* Ag3Zn4 (I4/mmm, tetragonal): PET-OMAD-S (machine-learned potential) (remark: doubtful: it relaxed to a cell whose proportions differ from the given one's by over 8%) formation energy from the elements -0.07 eV per atom